Computed values

tantalum carbide in No. 225, randomly distributed Ru_Ta substitutional defects, 2.9 per 100 lattice sites, or 6% of the Ta sites by PBEsol → shortest distance from Ru to the nearest Ru 3.26 Å, shortest distance from Ru to the nearest Ta 2.89 Å, shortest distance from Ru to the nearest C 2.12 Å, shortest distance from Ta to the nearest Ta 3.03 Å, shortest distance from Ta to the nearest C 2.13 Å, shortest distance from C to the nearest C 3.00 Å